First-principles data

Compound; Symmetry; System; Theory; Distance from the Cl atom to its nearest neighbour, Ge (charge +1) [Å]; Distance from the Cl atom to its nearest neighbour, Ge (charge -1) [Å]
cristobalite-like GeSe2; I-42d; Cl_i; HSE06 hybrid DFT; 2.22; 2.33